Calculations on a Σ = 13 (510)[001] symmetrical tilt grain boundary decorated with phosphorus in face-centred cubic Cu (with 1.02 solute atoms per square nanometre) with RPBE (remark: the same calculation in r2SCAN missed its lab check) yield a most negative segregation energy among the sites, from the most stable site in bulk Cu (negative = attractive) of -0.69 eV.